Task: estimate the r2SCAN+rVV10 result for a surface O atom (bonded to 3 Ti, and to Al of the adsorbate; 0.1 Å above the adsorbate-free surface's top heavy atom) beside intact adsorbed AlCl3 on fully oxygen-covered TiN(111), with the O adatoms extending the N sublattice and a third of them carrying H (surface concentration Γ = 1.08 nm⁻²) (remark: an idealized termination).
Answer: length of the shortest oxygen–titanium bond 2.12 Å, d_max(O–Ti) 2.13 Å and O(surface)-Al(adsorbate) bond distance 1.81 Å